At the r2SCAN level, Y₂Rh₃Ga₉ (Cmcm) shows a mass per unit volume of 8.03 g cm⁻³, a decomposition energy (negative if stable) of -54 meV per atom, a cohesion energy of 4.35 eV per atom and a DOS at EF of 0.27 per eV per atom.
According to r2SCAN, the (001) surface of Cd2SiS4 (I-4) has an E_surf of 0.52 J/m^2.
According to HSE06, Sr₄ZrN₄ (P1̄) has a calculated lowest direct bandgap of 1.88 eV.
According to HSE06, stannic sulfide (SnS₂) (Fd3̄m) has a mean atomic volume of 23.6 A^3/atom.